Simulation summary

| Crystal | Space group | Case | Theory | Result |
|---|---|---|---|---|
| tetragonal Hf₂Rh₂In(100) surface | P4/mbm | film 7.5 angstroms in thickness | PBEsol | specific surface energy 1.96 J m⁻² |
| Zn3V2O8 | Cmce | Cu substituting for V, 1 in 4 | r2SCAN50 | total magnetization of the cell 4 Bohr magnetons; maximum spin magnetic moment on a single atom 0.931 Bohr magnetons |
| orthorhombic Ba₂Au₄In₃Sb | C222 | - | PBEsol | average DOS within approximately ±0.4 eV of the Fermi level 0.529 states/eV per atom |
| tetragonal ordered Ga₂Si₀.₅Ge₀.₅Se | I-4 | - | vdW-DF3-opt1 | harmonic average of the effective mass of holes over crystal directions 0.106 m_0 |